Computed values

Within DFT-PBEsol, an added Cl atom in rhodium silicide in Pnma, No. 62 (having replaced one Si by kick-out, that Si pushed off its site) (remark: not checked against measurements; may not be converged with the cell's size; may depend on the cell's size) is found to have a ΔE<sub>f</sub> relative to the most stable Cl site (Rh-rich limit set by E<sub>f</sub> = 0 for a native defect) of 4.29 eV, a ΔE<sub>f</sub> relative to the most stable Cl site (Si-rich limit set by E<sub>f</sub> = 0 for a native defect) of 2.99 eV and a relative formation energy of Cl (most stable site = 0) at chemical potentials midway between the two limits of 2.78 eV.